Simulation summary

PdCu4 intermetallic (I4/m) (uniaxially strained by +1.5% along [001]) was studied in HSE06 hybrid DFT, where its calculated VBM–CBM gap equals 0.00 eV.
Within DD-RSH-CAM, Hg2AlGa3Se4 (mercury aluminum gallium selenide) (Cm) (remark: doubtful: the cells may differ in a second way, such as a distortion that only some of them made, so their differences needn't come from the stated change) is found to have a calculated VBM–CBM gap of 1.90 eV.
ScNiCu (Cmcm) was studied in LDA (VWN), where its calculated VBM–CBM gap equals 0.00 eV.
Within DD-r2SCANH+SOC, LaTaO4 (lanthanum tantalum oxide) (I41/a) is found to have a calculated VBM–CBM gap of 7.39 eV.
Within r2SCAN meta-GGA, K4PdPtS4 (potassium palladium platinum sulfide) (Cm) is found to have a calculated VBM–CBM gap of 1.18 eV.
Within HSE06 hybrid DFT, CdB2GeO6 (R-3) is found to have a calculated VBM–CBM gap of 5.46 eV.
Within DFT (PBEsol), AgCuSc2Se4 (silver copper scandium selenide) (I-4) (pressurized to 4 GPa) is found to have a calculated VBM–CBM gap of 1.18 eV.
Within DD-RSH-CAM, BeCdZn2Se4 (beryllium cadmium zinc selenide) (Cm) is found to have a calculated VBM–CBM gap of 2.86 eV.
BiTaO4 (Cm) was studied in DD-PBE0, where its calculated VBM–CBM gap equals 4.67 eV. Experimentally, BiTaO4 (phase not stated) has a band gap of 2.7 eV.
Within HSE06 hybrid DFT, L12 PtNi3 (-2% equibiaxial strain in (110)) is found to have a calculated VBM–CBM gap of 0.00 eV.
Within HSE06 hybrid DFT, Co2RhNi3Cd6 intermetallic (Immm) is found to have a calculated VBM–CBM gap of 0.00 eV.
Within r2SCAN+SOC, NbRh2 intermetallic (Cmmm) is found to have a calculated VBM–CBM gap of 0.00 eV.